Simulation summary

[rev-vdW-DF2//r²SCAN+rVV10] CuCl2(001), reaction Cu(NMe3)2* + 2 Cl* → Cu vacancy + CuCl2(NMe3)2(g) at a top Cu atom (originally bonded to 4 Cl), surface unit cell of 1.67 nm² (remark: not checked against measurements; a lower magnetic state may exist; a state may be metastable; its electronic state is in doubt): desorption energy of the etching product = 1.47 eV
[HSE06-D3(BJ)//r²SCAN+rVV10] HfF4(100), reaction HfCl2* + 2 F* → Hf vacancy + HfF2Cl2(g) at a top Hf atom (originally bonded to 6 F), 1.52 nm² cell (remark: not checked against measurements; a state may be metastable): desorption energy of the etching product = 3.06 eV
[HSE06-D3(BJ)//r²SCAN+rVV10] surface-fluorinated α-Al2O3(0001), 15.3 F nm⁻², reaction Al(CH3COO)* + 2 F* → Al vacancy + AlF2(CH3COO)(g) at a top Al atom (originally bonded to 3 O and 3 F), surface unit cell of 1.37 nm² (remark: not checked against measurements): desorption energy of the etching product = 3.51 eV
[ωB97M-V//r²SCAN+rVV10] clean In2O3(111) surface of the bixbyite phase, reaction InCl3(PMe3)* + 3 H* (on O) → In vacancy holding 3 H + InCl3(PMe3)(g) at a top In atom (originally bonded to 5 O), surface unit cell of 1.78 nm² (remark: not checked against measurements; a state may be metastable; the last uptake includes an O atom's return to its site): desorption energy of the etching product = 2.68 eV